DFT results

According to PBE, InAl2BN4 (Pm) has a hole effective mass (harmonic mean over directions) of 0.665 m_0.
According to PBEsol, MgF2 (magnesium fluoride) (P3121) has an electron effective mass m* of 0.69 m_0.
At the r²SCAN+rVV10 level, Hf4S6TeSe (Pm) (remark: doubtful: it includes the strain energy of another functional's geometry) shows an E_form of -1.71 eV atom⁻¹.
According to r²SCAN+D3(BJ), LuYIn2O6 (Imm2) (remark: without LO-TO splitting) has a highest-frequency Γ mode without LO–TO splitting of 665 cm-1.
At the PBE level, Hf2ZrTiO8 (C222) (+1.2% biaxial strain in the (001) plane) (remark: doubtful) shows an electron effective mass m* of 0.97 m_0.
According to r²SCAN+rVV10, SeO2 (selenium dioxide) (Pmc21) has a computed band-gap energy of 3.85 eV.
According to MS2, Ti3Nb (Amm2) has a mean density of states in a window of roughly ±0.2 eV centred on EF of 1.483 states/eV per atom and a Fermi-surface average of vF of 2.710 10⁵ m/s.
At the PBE level, FeCo3B4 (Pm) (+1% uniaxial strain along [001]) shows a lattice parameter a of 3.931 Å, a unit-cell parameter b of 3.023 Å, a c-axis length of 5.265 Å, a ρ_calc of 7.322 g/cm³, a nearest-neighbor distance averaged over all atoms of 1.959 Å and a shortest center-to-vertex distance in the B coordination polyhedron of 1.822 Å.